| formula | space group | system | method | remark | result | measured |
|---|---|---|---|---|---|---|
| KLi2Sb | R-3m, rhombohedral | - | PBEsol on HSE06 bands with spin–orbit coupling | - | orientation-averaged electron mobility at 300 K 142.2 cm² V⁻¹ s⁻¹; 300 K electron mobility parallel to the basal plane 121.5 cm² V⁻¹ s⁻¹; electron mobility (∥ c, 300 K) 183.8 cm² V⁻¹ s⁻¹; orientation-averaged mobility of holes at 300 K 57.49 cm² V⁻¹ s⁻¹; hole mobility perpendicular to the c axis at 300 K 81.61 cm² V⁻¹ s⁻¹; hole mobility along the c axis at 300 K 9.251 cm² V⁻¹ s⁻¹ | - |
| GaB2NAs2 | P3m1, trigonal | - | PET-MAD-S 1.6 (machine-learned potential) | - | volume per atom 13.0 Å³/atom | - |
| ordered Cs0.5Na0.5MgAs0.75P0.25 | I4mm, tetragonal | at 4 GPa | HSE | - | theoretical electronic band gap 1.66 eV | - |
| CuAlSnS4 | I-4, tetragonal | - | MACE-MPA-0 (machine-learned potential) | - | Voigt–Reuss–Hill shear modulus 21.38 GPa; polycrystalline Young's modulus (Hill) 53.99 GPa; single-crystal elastic constant C11 50.71 GPa; single-crystal elastic constant C12 25.59 GPa; single-crystal elastic constant C13 32.27 GPa; single-crystal elastic constant C33 64.72 GPa | - |
| ordered In0.5GaAl0.5O3 | R-3, rhombohedral | - | GGA-PBEsol | - | ε(0) 13.6 | - |
| NaGaSn | P6_3/mmc, hexagonal | - | HSE | - | formation energy from the elements -0.13 eV atom⁻¹ | - |
| K4OBrI | I4mm, tetragonal | - | r²SCAN | doubtful | orientationally averaged effective hole mass (harmonic average) 1.700 m₀ | - |
| NiTaP2 | P6_3/mmc, hexagonal | - | r²SCAN | - | D(E) averaged from about 0.2 eV below to about 0.2 eV above EF 0.394 states/eV per atom | - |
| HfSe3 | P21/m | - | HSE06+D3(BJ) | - | theoretical electronic band gap 0.60 eV | optical gap = 1.02 eV (ZrSe3 type, diffuse reflectance spectroscopy) |
| AlBSb2 | Pmn21 | - | revTPSS | - | volume per atom 23.2 Å³/atom | - |
| GaBNAs | P-6m2, hexagonal | - | PET-OMAD-S+D3(BJ) (machine-learned potential) | doubtful: it relaxed to a cell whose proportions differ from the given one's by over 8% | Voigt–Reuss–Hill shear modulus 34.96 GPa; polycrystalline Young's modulus (Hill) 91.54 GPa; single-crystal elastic constant C11 375.3 GPa; single-crystal elastic constant C12 152.7 GPa; single-crystal elastic constant C13 5.07 GPa; single-crystal elastic constant C33 40.02 GPa | - |
| ordered K0.5Na0.5BaBr3 | R3, rhombohedral | - | r²SCAN | without LO-TO splitting | highest phonon wavenumber at q = 0 (without LO–TO splitting) 135 cm⁻¹ | - |